{"formula": "B₆N₃SbP₂", "sg": "P31m", "xc": "r²SCAN+SOC", "formation energy [eV/atom]": 0.12}